Simulation summary

compound; system; method; magnetic moment within the GeH2's atomic spheres (at 13.99 fs) [μB]; magnetic moment within the GeH2's atomic spheres (at 27.19 fs) [μB]; magnetic moment within the GeH2's atomic spheres (at 44.79 fs) [μB]; magnetic moment within the GeH2's atomic spheres (at 71.19 fs) [μB]; magnetic moment within the GeH2's atomic spheres (at 118.8 fs) [μB]; magnetic moment within the GeH2's atomic spheres (at 176.91 fs) [μB]
(100)-oriented Si0.5Ge0.5 (2×1 reconstruction, starting termination of one H per dimer atom, subsequent HCl uptake of 2.4 nm⁻²); recoil ejection of GeH2 from the surface, 6.415 eV center-of-mass recoil of GeH2 along the outward normal, with its Ge atom 3.18 Å below the highest atom and 2 Ge-Si bonds to the substrate, cell area 1.22 nm², T = 0 K, one trajectory; r2SCAN molecular dynamics; 0.00; 0.00; 0.00; 0.00; 0.00; 0.00